Calculated properties

cubic perovskite SnCsCl₃ by the Wannier-Mott model (on r2SCAN's masses and permittivity) (remark: by the Wannier-Mott model) → theoretical binding energy of the exciton that the optical gap counts 0.03 eV
GaCrB₂O₆ (R3̄) by r2SCAN+U → net magnetic moment 0.3 μB per atom